r2SCAN+rVV10 run on GeSe₂ glass, reaction Se-Se + HF → Se-F + H-Se of one molecule with one Se-Se bond, at one 2.36 Å bond picked as typical, with the attacked Se bonded to 1 Se and 1 Ge, and the leaving Se to 1 Ge and 1 Se at an angle of 98° to the bond, before the molecule comes (remark: a learned potential made the glass) finished: Bader charge of the attacked Se = -0.23 e, Bader charge of the leaving Se = -0.23 e